Simulation summary

We ran PBEsol on HSE06 geometries on the point defect Ir_Si in α-quartz SiO2 (charge +2, spin 1/2, about C2 symmetry, nucleus: O with 2 Si at 1.59 to 1.64 Å, 3.36 Å from the atom with the most spin, mean of 2 alike) and found that its a_iso(¹⁷O) is -0.74 MHz, its ¹⁷O dipolar hyperfine coupling T (A∥ = a_iso + 2T) is -1.87 MHz, its ¹⁷O CQ is -4.92 MHz and its spin density integrated over the atom's Voronoi cell is 0.010 electrons. When the point defect H_i in HfO2 [Pca21] (charge 0, spin 1/2, about C1 symmetry, nucleus: O with 1 H at 1.05 Å and 3 Hf at 2.12 to 2.32 Å, 1.05 Å from the atom with the most spin) is calculated with PBEsol on HSE06 geometries (remark: this charge is never the stable one; the electron may be partly the host's own), the a_iso(¹⁷O) is -96.9 MHz, the ¹⁷O dipolar hyperfine coupling T (A∥ = a_iso + 2T) is -14.7 MHz, the ¹⁷O CQ is -5.12 MHz and the spin density integrated over the atom's Voronoi cell is 0.093 electrons. We ran DD-PBE0 on HSE06 geometries on the (Si_Al–H_i) defect complex in α-Al2O3 [R-3c] (charge +1, spin 1/2, about C1 symmetry, nucleus: O with 4 Al at 1.85 to 2.00 Å and 1 H at 2.03 Å, 2.03 Å from the atom with the most spin) (remark: this charge is never the stable one) and found that its a_iso(¹⁷O) is -42.1 MHz, its ¹⁷O dipolar hyperfine coupling T (A∥ = a_iso + 2T) is -9.92 MHz, its ¹⁷O CQ is 2.28 MHz and its spin density integrated over the atom's Voronoi cell is 0.053 electrons.